Computed values

HISS predicts that an O dangling bond (backed by one Si) with added F near the interface of SiO2 on the polar faces of 4H-SiC (in a-SiO2 3.3 Å from interface 1, the Si-face 4H-SiC(0001)/a-SiO2 interface) (remark: one site in one model; a metastable level in HSE06; a lower structure may be missing; the passivant doesn't stay bonded at the defect; the defect moves or rebonds away from this site; a nearby site is lower; a lower state of another sort isn't counted; its depth differs with its charge; the same calculation in HSE06 missed its lab check) has an E(+1/0) − E_V in terms of the 4H-SiC valence band edge of 1.73 eV and an E(0/-1) − E_V in terms of the 4H-SiC valence band edge of 1.70 eV.